Calculated properties

When the C_Sb defect in alpha-Sb2Te3 is calculated with DD-RSH-CAM, the nearest-neighbour distance d_NN of C (neighbour: Te), charge +1 is 2.07 angstrom, the C off-site displacement, q = +1 is 1.39 angstrom, the nearest-neighbour distance d_NN of C (neighbour: Te), charge 0 is 2.09 angstrom, the C off-site displacement, q = 0 is 1.41 angstrom, the nearest-neighbour distance d_NN of C (neighbour: Te), charge -1 is 2.09 angstrom and the C off-site displacement, q = -1 is 1.51 angstrom.

We ran HSE06 on the C_Te defect in rhombohedral Bi2Te3 (occupying the 6c position, with site-to-neighbor distances to 3 Bi and 2 Te averaging 3.36 Å) (remark: this charge state isn't settled) and found that its nearest-neighbour distance d_NN of C (neighbour: Te), charge +4 is 1.99 angstrom, its C off-site displacement, q = +4 is 4.56 angstrom, its nearest-neighbour distance d_NN of C (neighbour: Te), charge +1 is 2.13 angstrom, its C off-site displacement, q = +1 is 1.20 angstrom, its nearest-neighbour distance d_NN of C (neighbour: Bi), charge -1 is 2.32 angstrom and its C off-site displacement, q = -1 is 0.94 angstrom.